Computed values

Formula, Space group, Case, Theory, Density of states within about 0.2 eV of the Fermi level [states/eV per atom], Spin polarisation near the Fermi level [%], Largest spin moment on one atom [μB]
(001) CrRh2Te4 surface, C2/m, 17.8 Å thick, PBEsol, 0.757, 1.49, 2.814